Crystal  Symmetry  Case  Functional  Remark  Result
alpha-Ga2O3  R-3c  Y on Ga's site, with the pure elements as reservoirs  r2SCAN with HSE06 band edges  not checked against measurements  formation energy for E<sub>F</sub> in the middle of the band gap -3.11 eV; q minimizing the formation energy E<sub>f</sub>(q) at E<sub>F</sub> = E<sub>g</sub>/2 above the VBM 0.00 e
HfZrO<sub>4</sub> (HZO)  Cmmm  Co substituting for Zr (CoZr), dopant-favourable growth limit, (Δμ_Co, Δμ_Zr) = (-1.77, -9.04) eV with respect to the elements  r2SCAN with HSE06 band edges  the host itself is unstable; the chemical potentials are unsure; not checked against measurements  formation energy for E<sub>F</sub> in the middle of the band gap 0.60 eV
cubic yttrium oxide  Ia-3  In substituting for Y (InY), Wyckoff 8a site with 6 O neighbours, mean distance 2.28 Å, chemical potentials set to the elemental phases  hybrid DFT (HSE06)  a hybrid suits this metal reservoir poorly; not checked against measurements  formation energy for E<sub>F</sub> in the middle of the band gap 5.55 eV; q minimizing the formation energy E<sub>f</sub>(q) at E<sub>F</sub> = E<sub>g</sub>/2 above the VBM 0.00 e; defect formation energy ΔH<sub>D</sub>,q (q = 0, E<sub>F</sub> = E<sub>V</sub>) 5.55 eV; defect formation energy ΔH<sub>D</sub>,q (q = -2, E<sub>F</sub> = E<sub>V</sub>) 15.12 eV
CaF2  Fm-3m  interstitial H, with the pure elements as reservoirs  hybrid DFT (HSE06)  not checked against measurements  formation energy for E<sub>F</sub> in the middle of the band gap 0.98 eV; q minimizing the formation energy E<sub>f</sub>(q) at E<sub>F</sub> = E<sub>g</sub>/2 above the VBM 1 e; defect formation energy ΔH<sub>D</sub>,q (q = +1, E<sub>F</sub> = E<sub>V</sub>) -3.74 eV; defect formation energy ΔH<sub>D</sub>,q (q = -1, E<sub>F</sub> = E<sub>V</sub>) 8.38 eV
h-BN  P63/mmc  Zn on B's site, with the pure elements as reservoirs  rev-vdW-DF2 with HSE06 band edges  not converged with the cell's size; not checked against measurements  formation energy for E<sub>F</sub> in the middle of the band gap 6.13 eV; q minimizing the formation energy E<sub>f</sub>(q) at E<sub>F</sub> = E<sub>g</sub>/2 above the VBM -1 e
tetragonal tin monoxide  -  Sr substituting for Sn (SrSn), Δμ<sub>i</sub> = 0 for all elements, relative to the elemental phases  hybrid DFT (HSE06)  an unsure finite-size correction; not checked against measurements  formation energy for E<sub>F</sub> in the middle of the band gap -3.07 eV; q minimizing the formation energy E<sub>f</sub>(q) at E<sub>F</sub> = E<sub>g</sub>/2 above the VBM 0.00 e; defect formation energy ΔH<sub>D</sub>,q (q = 0, E<sub>F</sub> = E<sub>V</sub>) -3.07 eV
rutile TiO2  P42/mnm  Ag on Ti's site, with the pure elements as reservoirs  rev-vdW-DF2 with HSE06 band edges  not checked against measurements  formation energy for E<sub>F</sub> in the middle of the band gap 9.91 eV; q minimizing the formation energy E<sub>f</sub>(q) at E<sub>F</sub> = E<sub>g</sub>/2 above the VBM -2 e
ZnTe  F-43m  interstitial Mo, in the growth that favours it most, with chemical potentials relative to the elements of 0 eV for Mo  r2SCAN+rVV10 with HSE06 band edges  a lower state may be missing; not checked against measurements  formation energy for E<sub>F</sub> in the middle of the band gap 3.95 eV
tetragonal hafnium oxide  -  Nb substituting for Hf (NbHf), Δμ<sub>i</sub> = 0 for all elements, relative to the elemental phases  rev-vdW-DF2 with HSE06 band edges  not checked against measurements  formation energy for E<sub>F</sub> in the middle of the band gap 2.33 eV; q minimizing the formation energy E<sub>f</sub>(q) at E<sub>F</sub> = E<sub>g</sub>/2 above the VBM 1 e
ferroelectric lithium tantalate  -  Mo in an interstitial position (Mo<sub>i</sub>), Δμ<sub>i</sub> = 0 for all elements, relative to the elemental phases  r2SCAN with HSE06 band edges  a lower state may be missing; an unsure finite-size correction; the guest may have taken a host atom's site; not checked against measurements  formation energy for E<sub>F</sub> in the middle of the band gap -1.07 eV; q minimizing the formation energy E<sub>f</sub>(q) at E<sub>F</sub> = E<sub>g</sub>/2 above the VBM 5 e
ZrO<sub>2</sub> (zirconia)  Pca2<sub>1</sub>  Sc substituting for Zr (ScZr), Δμ<sub>i</sub> = 0 for all elements, relative to the elemental phases  rev-vdW-DF2 with HSE06 band edges  not checked against measurements  formation energy for E<sub>F</sub> in the middle of the band gap 0.59 eV; q minimizing the formation energy E<sub>f</sub>(q) at E<sub>F</sub> = E<sub>g</sub>/2 above the VBM -1 e
4H-SiC  P63mc  Hf on Si's site, on the 2a site with 4 C neighbours at a mean 1.88 Å, with the pure elements as reservoirs  hybrid DFT (HSE06)  a hybrid suits this metal reservoir poorly; not checked against measurements  formation energy for E<sub>F</sub> in the middle of the band gap 1.72 eV; q minimizing the formation energy E<sub>f</sub>(q) at E<sub>F</sub> = E<sub>g</sub>/2 above the VBM 0.00 e; defect formation energy ΔH<sub>D</sub>,q (q = 0, E<sub>F</sub> = E<sub>V</sub>) 1.72 eV
wurtzite GaN  P63mc  Si on N's site, with the pure elements as reservoirs  r2SCAN with HSE06 band edges  not checked against measurements  formation energy for E<sub>F</sub> in the middle of the band gap 6.08 eV; q minimizing the formation energy E<sub>f</sub>(q) at E<sub>F</sub> = E<sub>g</sub>/2 above the VBM 0.00 e
rhombohedral BaTiO3  R3m  B on Ba's site, with the pure elements as reservoirs  r2SCAN with HSE06 band edges  not checked against measurements  formation energy for E<sub>F</sub> in the middle of the band gap 3.19 eV; q minimizing the formation energy E<sub>f</sub>(q) at E<sub>F</sub> = E<sub>g</sub>/2 above the VBM 1 e
alpha-GeSe  Pnma  O on Se's site, with the pure elements as reservoirs  hybrid DFT (HSE06)  not checked against measurements  formation energy for E<sub>F</sub> in the middle of the band gap -1.07 eV; q minimizing the formation energy E<sub>f</sub>(q) at E<sub>F</sub> = E<sub>g</sub>/2 above the VBM 0.00 e; defect formation energy ΔH<sub>D</sub>,q (q = 0, E<sub>F</sub> = E<sub>V</sub>) -1.07 eV; defect formation energy ΔH<sub>D</sub>,q (q = -2, E<sub>F</sub> = E<sub>V</sub>) 1.63 eV
ZnInGaO<sub>4</sub> (indium gallium zinc oxide)  R3m  Zr substituting for Zn (ZrZn), Δμ<sub>i</sub> = 0 for all elements, relative to the elemental phases  hybrid DFT (HSE06)  a hybrid suits this metal reservoir poorly; not checked against measurements  formation energy for E<sub>F</sub> in the middle of the band gap -6.52 eV; q minimizing the formation energy E<sub>f</sub>(q) at E<sub>F</sub> = E<sub>g</sub>/2 above the VBM 2 e; defect formation energy ΔH<sub>D</sub>,q (q = +2, E<sub>F</sub> = E<sub>V</sub>) -9.56 eV